DFT results

Q: What does GFN1-xTB (tight binding) give for Si$_{2}$CN$_{4}$ [Aea2] (under +2.25% shear between [001] and [100])?
A: The E$_{strain}$ is 1.244 meV atom⁻¹ and the σ$_{shear}$ is 1.237 GPa.

Task: estimate the PET-OMAD-S (machine-learned potential) result for In2Al5As6P [R3m].
Answer: stiffness matrix element C44 27.90 GPa, isotropic Poisson ratio (VRH) 0.284, Vickers hardness H$_{V}$ from an empirical formula 4.889 GPa, aggregate compressional wave velocity V$_{P}$ 5.062 km/s, speed of sound (shear waves, polycrystal) 2.782 km/s and Debye temperature from elastic wave velocities 320.3 K

Task: estimate the PBEsol result for MgCdZnSe$_{3}$ [P3m1].
Answer: conduction-band effective mass 0.10 m₀

Q: What does r2SCAN give for Sr$_{4}$Mg$_{4}$SiGe$_{3}$ [Pm]?
A: The average volume per atom is 26 Å³ per atom.